Simulation summary

G0W0@ωB97X-D3(BJ)//ωB97X-D3(BJ) predicts that gaseous TeH(NEt2) (name: (diethylamido)hydridotellurium) (remark: not checked against measurements) has an ionisation energy of occupied level 14, counted from the highest, degenerate levels grouped of 23.0 eV, an ionisation energy of occupied level 15, counted from the highest, degenerate levels grouped of 24.4 eV and an ionisation energy of occupied level 16, counted from the highest, degenerate levels grouped of 27.7 eV.
PBEsol gives the band of the bend of OH bonded to Hf and Si (mixed with the Si-O stretch of O bonded to Hf and Si; one mode per cell) at the reacting site before the step O-HfCl(OH)2* + H2O → O-Hf(OH)3* + HCl (earlier: HfCl4 binds at O-H and loses Cl as HCl, then H2O replaces the grafted group's Cl with OH, releasing HCl (twice)) on hydroxylated (101) face of α-cristobalite SiO2 with 4.9 OH nm⁻² present as single silanols (1.6 nm² surface cell) (remark: such values missed their lab check in r2SCAN+rVV10) a ν̃_harm of 961 1/cm.
DLPNO-CCSD(T)/CBS//B3LYP-D4 plus ωB97M-V/SMD solvation gives aqueous OH⁻ attack on the Si-H bond of the H-rich nitride or polysilazane model cluster SiH2(NH2)-H (1 M etchant, 3 more waters treated explicitly, associative channel) (remark: this method missed its lab check) a relative Gibbs energy of intermediate 3 (adduct, 25 °C, separated reactants = 0) of 14.0 kJ/mol, a ΔG‡ of TS4 (Si–H bond scission) measured from the separated reactants at 25 °C of 49.8 kJ/mol, a Gibbs energy of the fourth intermediate relative to the separated reactants, with the bond broken and a new group on the center, 25 °C of 17.0 kJ/mol, a Gibbs energy of the fifth transition state relative to the separated reactants (Si-N breaks and 2 H transfers, 25 °C) of 26.2 kJ/mol and a Gibbs free energy of the product complex relative to the separated reactants at 25 °C of -80.7 kJ/mol.
RPBE//rev-vdW-DF2 gives the elementary step MoF6* → MoF5* + F* on the Si-terminated (110) surface of Mo3Si at a preadsorbed Si coverage of 8.9 nm⁻² (supercell area of 1.35 nm²) (remark: further bonds break past the saddle) an activation energy from the adsorbed reactant of 0.38 eV, an E_TS relative to the gas-phase reactant of -0.82 eV and a transition-state energy relative to that on the clean surface, both referenced to the gas phase of -0.60 eV.
r2SCAN+rVV10//rev-vdW-DF2 gives the reaction Ir(acac)(CO)2* + O* → Ir(CH3C(O)CC(CH3)O)(CO)2* + OH* on Ir(211) precovered with 7.7 O per nm² (1.82 nm² cell, acac: acetylacetonate) (remark: the same calculation in rev-vdW-DF2 missed its lab check on clean surfaces' barriers) a transition-state energy relative to that on the clean surface, both referenced to the gas phase of 1.37 eV.
PBEsol on HSE06 geometries predicts that the F_O–N_O pair in zircon (ZrSiO4) (charge -1, spin 1/2, about Cs symmetry, nucleus: Zr with 7 O at 2.15 to 2.32 Å and 1 F at 2.26 Å, with the most spin) (remark: this charge is never the stable one) has a local spin population from Voronoi analysis of 0.501 electrons.
r²SCAN gives an O atom (bonded to 2 Ga and 1 Zn; 3.59 Å from the defect) at interstitial H (charge -1; as a hydroxyl; nearest metals In at 2.4 Å, Ga at 2.5 Å, Ga at 2.7 Å, In at 2.8 Å and In at 2.8 Å) in a-InGaZnO (In:Ga:Zn = 1:4:1) (remark: such values missed their lab check; a learned potential made the glass; metals trap two of the electrons, and in HSE06 such forms are almost never as stable as charge +1; includes a lasting rearrangement of the glass) a ¹⁷O quadrupolar coupling constant C_Q of 5.68 MHz and an EFG asymmetry parameter η of 0.39.
LAK on r2SCAN geometries gives an O atom (bonded to 4 Zn; to 3 Zn without the defect; 3.28 Å from the defect) at interstitial H (charge +1; as a hydroxyl; nearest metals Ga at 2.5 Å, Zn at 2.5 Å, Zn at 2.8 Å, Ga at 3.0 Å and Zn at 3.3 Å) in Ga-Zn-O in the amorphous phase (Ga:Zn at. ratio 1:2) (remark: such values missed their lab check; a learned potential made the glass; includes a lasting rearrangement of the glass) a ¹⁷O quadrupolar coupling constant C_Q of 2.13 MHz.
r²SCAN predicts that the Y_Al–H_i pair in AlN (charge +1, Cs symmetry, local vibrational mode: the 4th highest of 4, mostly of atoms other than the defect's H, in a phonon gap) (remark: its lab check passed, but had no case like this) has a ν_harm of 602 1/cm, an ω_harm (defect H → D) of 593 1/cm and a ν̃_harm (¹⁴N → ¹⁵N at an N 1.02 Å from the defect H) of 593 1/cm.
r2SCAN on HSE06 geometries gives C on Al's site next to Ge on Al's site in alpha-Al2O3 [R-3c] (charge +1, spin 1/2, about C3 symmetry, nucleus: C with 3 O at 1.39 Å, part of the defect and with the most spin) (remark: in a test radical the isotropic part was over 25% off the all-electron value) a ¹³C Fermi contact term a of 436 MHz and a b(¹³C) (where A∥ = a + 2b) of 83.7 MHz.
LAK on r2SCAN geometries gives an H atom (of a hydroxyl; nearest O at 1.003 and 1.69 Å; its O has Zn at 1.92 Å (which has 4 O), Zn at 2.08 Å (5 O), Zn at 2.09 Å (4 O)) at interstitial H (charge +1; as a hydroxyl; nearest metals Zn at 2.5 Å, Zn at 2.6 Å, Zn at 2.6 Å, Zn at 2.7 Å and Zn at 2.7 Å) in Ga-Zn-O in the amorphous phase (Ga:Zn at. ratio 1:5) (remark: such values missed their lab check, which had only other elements; a learned potential made the glass; includes a lasting rearrangement of the glass) a ²H quadrupole coupling C_Q (eQV_zz/h) of 0.185 MHz and an EFG asymmetry parameter η of 0.04.
r2SCAN on HSE06 geometries gives the C_O–S_O pair in β-Ga2O3 [C2/m] (charge +1, spin 1/2, on the O site with 3 Ga at a mean 1.91 Å and the O site with 3 Ga at a mean 1.91 Å, about C1 symmetry, nucleus: S with 1 C at 1.75 Å and 2 Ga at 2.23 to 2.35 Å, part of the defect, 1.75 Å from the atom with the most spin) (remark: this charge is never the stable one; the isotropic part lacks core polarization) an A_iso(³³S) of 6.43 MHz and a ³³S anisotropic hf interaction constant b (A_parallel = a_iso + 2b) of 10.5 MHz.
PBEsol on r2SCAN+rVV10 geometries predicts that a short-circuited Pt(111)/wurtzite AlN(0001)/Pt(111) capacitor (8 cation planes thick, fcc Pt strained to fit the film, abrupt single-domain model, with 1/3 N removed and 1/3 O added for each outermost cation at its top interface, polarized toward the top interface) (remark: not checked against measurements; an electrode reconstructed) has an E_⊥ in the film (normal to the film plane, negative if opposing P) of -4.1 MV/cm.
TASK predicts that V_O with added N near the a-HfO2/a-InGa3Zn2O8 interface (2.5 Å into the a-InGa3Zn2O8 from interface 1) (remark: one site in one model; the glass itself may hold the carrier; includes a wider rearrangement of the stack; its depth differs with its charge; the same calculation in HSE06 missed its lab check) has an ε(+5/+4) − E_VBM, a-InGa3Zn2O8 of 0.19 eV.
B2GP-PLYP-D3(BJ)//ωB97X-D3(BJ) predicts that the gas-phase dissociative electron attachment e⁻ + V(NtBu)F3 → V(NtBu)F2 + F⁻ (remark: not checked against measurements; the double hybrid and the other functionals disagree; spin-contaminated) has a thermochemical threshold E_th(0 K) of 2.84 eV.
LAK on r2SCAN geometries predicts that an In atom (bonded to 5 O; to 6 O without the defect; 3.85 Å from the defect) at an O vacancy (charge +2; the missing O was bonded to 1 Ga and 3 Zn; nearest metals Zn at 2.3 Å, Zn at 2.4 Å, Zn at 2.6 Å, Ga at 3.0 Å and Zn at 3.4 Å) in amorphous In-Ga-Zn oxide (In:Ga:Zn = 2:1:3) (remark: such values missed their lab check, which had only other elements; a learned potential made the glass) has an indium-115 quadrupolar coupling C_Q of -356 MHz.
r2SCAN+rVV10 on rev-vdW-DF2 geometries gives an ordered monolayer of the phosphonic acid C2H7O3P (R-PO(OH)2 → RPO3H* + ½ H2, R = ethyl) on pristine Ni(111) (4.81 molecules per square nanometre, with 1 in the computational cell) (remark: this kind of calculation missed its lab check; such changes were mostly too negative) a ΔWF upon coating of -1.19 eV.
r2SCAN with semicore states gives an O atom (bonded to 4 In at 2.08 to 2.36 Å) in amorphous In-Ga-Zn oxide (In:Ga:Zn = 3:1:1) (defect-free, quenched sample 7) (remark: such values missed their lab check; a learned potential made the glass) a ¹⁷O quadrupolar coupling constant C_Q of -2.02 MHz.
DD-PBE0 on HSE06 geometries predicts that the Cl_O–F_i pair in monoclinic ZrO2 [P21/c] (charge -1, spin 1/2, on the O site with 3 Zr at a mean 2.09 Å, about C1 symmetry, nucleus: Cl with 4 Zr at 2.48 to 2.85 Å, 5 O at 2.54 to 2.82 Å and 1 F at 2.55 Å, part of the defect, 2.48 Å from the atom with the most spin) (remark: the isotropic part lacks core polarization) has a ³⁵Cl isotropic hyperfine coupling constant of -3.83 MHz and an axial part b of the chlorine-35 hyperfine interaction (where A∥ = a + 2b) of -0.50 MHz.
B3LYP-D4/C-PCM gives the intermediate in the aqueous cleavage of the Si-H bond of SiH3-H by F⁻ with NH4⁺ (3 further explicit waters, etchant at 1 mol/L, its parts already together, associative path; at this point: adduct) a Si–H_LG distance (LG: leaving group) of 1.574 angstrom, a Si-F bond length (entering group) of 1.884 angstrom and a bond angle between the newly attached and departing groups of 179 degrees.
PBEsol on HSE06 geometries predicts that the Al_Ga–Be_Ga pair in GaN (charge 0, spin 1/2, about Cs symmetry, nucleus: Ga with 4 N at 1.94 to 1.95 Å, 4.36 Å from the atom with the most spin, mean of 2 alike) (remark: the isotropic part lacks core polarization) has a ⁶⁹Ga isotropic hyperfine coupling of -7.79 MHz and a dipolar hyperfine coupling T(⁶⁹Ga) (A∥ = A_iso + 2T) of 0.93 MHz.
r2SCAN with half a core hole gives an O atom (of a hydroxyl; neighbours Ga at 1.85 Å (which has 4 O), Ga at 2.14 Å (5 O); H at 0.992 Å; 0.99 Å from the defect) at interstitial H (charge +1; as a hydroxyl; nearest metals Ga at 2.3 Å, Ga at 2.6 Å, In at 2.8 Å, In at 3.1 Å and In at 3.1 Å) in InGaZnO4 (amorphous, quench rate = 3 K/ps) (1 eV broadening applied, energy calibrant: measured ZnO peak) (remark: not checked against measurements; a learned potential made the glass) an oxygen K-edge photoabsorption cross section at peak 1 of 2 of 0.67 Mb and a cross section at the 2nd of 2 maxima in the O K-edge NEXAFS of 1.51 Mb.
HSE06-D3//r2SCAN+rVV10 gives NH2/TiO2-terminated tetragonal SrTiO3(001) (clean) (non-dissociative adsorption, θ = 0.83 nm⁻²) (remark: not checked against measurements; the real surface's reconstruction is left out) an E_ads (negative for stable adsorption) of -1.14 eV.
rev-vdW-DF2 predicts that MoP(PF3)/β-Mo2N(001) (mixed Mo/N termination) has an adsorbate net charge from Bader charge analysis of -0.86 e, a work function shift on adsorption at 1 adsorbate per 1.08 nm² of 0.48 eV and a wavenumber of the stiffest harmonic adsorbate mode of 767 1/cm.
LAK on r2SCAN geometries predicts that an O atom (bonded to 1 In and 2 Zn; to 1 In, 1 Ga and 2 Zn without the defect; 2.30 Å from the defect) at an O vacancy (charge +2; the missing O was bonded to 1 In, 1 Ga and 1 Zn; nearest metals In at 2.1 Å, Zn at 2.3 Å, Ga at 2.6 Å, Ga at 3.7 Å and Ga at 3.9 Å) in amorphous In-Ga-Zn oxide (In:Ga:Zn = 1:2:1) (remark: such values missed their lab check; a learned potential made the glass) has a ¹⁷O quadrupolar coupling constant C_Q of 6.04 MHz.
RPBE on r2SCAN geometries gives an extra La atom in amorphous Ta50N32O18 (relaxed from the largest voids, mean over sites) (remark: not checked against measurements; a learned potential made the glass; the glass settled further at some sites) a solution energy with bulk lanthanum as the reference state of -1.74 eV.
HSE06 on r2SCAN geometries gives a Zn atom (neighbours O at 1.95, 1.98, 2.04 and 2.10 Å; nearest metal Zn at 2.85 Å; 3.1 Å from the defect) at an O vacancy with one H 4.7 Å away (charge 0; as H on metal; the missing O was bonded to 1 In and 2 Zn; the metals nearest to the vacant site are In at 1.6 Å, Zn at 2.2 Å, Zn at 2.4 Å, Zn at 3.1 Å and Ga at 3.4 Å) in a-InGaZnO (In:Ga:Zn = 1:1:2) (remark: not checked against measurements; a learned potential made the glass; it may ionize in a larger cell; the isotropic part lacks core polarization; this form is never the stable one in HSE06) a ⁶⁷Zn isotropic hyperfine parameter A_iso of 5.1 MHz, a smallest-magnitude ⁶⁷Zn A-tensor principal component of 4.9 MHz, a ⁶⁷Zn hyperfine tensor eigenvalue of second-largest magnitude of 5.0 MHz and a ⁶⁷Zn hyperfine principal value (largest in magnitude) of 5.4 MHz.
r²SCAN predicts that the F-43m CdTe host with bromine incorporated at 1.56% of the tellurium lattice positions (2.3×10²⁰ cm⁻³) (periodic doping, neutral charge state, lattice vectors held at pristine r2SCAN+rVV10 values, SOC off) (remark: not checked against measurements) has an electron Fermi energy (E_F − E_c) with the donors replaced by host atoms and their electrons compensated by jellium of 0.779 eV.
ωB97M-V/C-PCM//B3LYP-D4 gives the aqueous cleavage of the Zr-N bond of ZrF3-NH2 (a cluster model of the oxidised surface of a nitride of Zr) by HF with H3O⁺ (3 further explicit waters, etchant at 1 mol/L, its parts already together, a path on which the metal first binds the new group) (remark: this method missed its lab check; includes the metal's uptake of water; the metal may hold too few waters) a free energy of the pre-reaction complex with respect to the isolated reactants at 25 °C of -183.7 kJ/mol, a relative Gibbs energy of TS1 (Zr-F bond forming and H transfer, 25 °C, separated reactants taken as zero) of -184.7 kJ/mol, a Gibbs free energy change from the separated reactants to the bond-intact intermediate bearing a new non-water ligand on the metal center at 25 °C of -203.8 kJ/mol, a Gibbs energy of the Zr–N cleavage/H-transfer transition state TS2 at 25 °C relative to the reactants at infinite separation of -136.3 kJ/mol and a Gibbs free energy of the product complex relative to the separated reactants at 25 °C of -263.3 kJ/mol.
r2SCAN with HSE06 band edges + a polaron self-interaction correction predicts that the point defect Gd_B in Al7BN8 [Cm] (alloy with ordered site occupancies) (remark: the carriers may be the host's own; such peaks were too low in GaN) has a peak photon energy emitted if electron capture by the +1 charge state is radiative of 4.27 eV.
HSE06 predicts that the Si_Hf–Cu_i pair in monoclinic HfO2 [P21/c] (charge 0, spin 1/2, about C1 symmetry, nucleus: Cu with 5 O at 2.02 to 2.23 Å, 1 Si at 2.16 Å and 2 Hf at 2.71 to 2.81 Å, part of the defect and with the most spin) (remark: transition-metal guests' couplings missed their lab check; much of the isotropic part may be the PAW potential's error; the orbital term is left out, and may be large) has a ⁶³Cu HFC principal component of least magnitude of 186 MHz, an intermediate-magnitude principal value of the ⁶³Cu hyperfine tensor of 313 MHz, a largest-magnitude principal value of the ⁶³Cu hyperfine tensor of 767 MHz and a ⁶³Cu Fermi contact term due to core polarisation of -71.8 MHz.
HSE06 on r2SCAN+rVV10 geometries predicts that La- and H-doped o-HfO2 (Pca2₁), La on 6.25% of cation sites and H on 3.12% of anion sites (0 GPa, one Hf30La2O62H2 quasirandom supercell, spatially uniform +P to −P switching, cross-plane oxygen motion through Pbcm) (remark: not checked against measurements) has a barrier height for polarization switching of 181.8 meV per formula unit.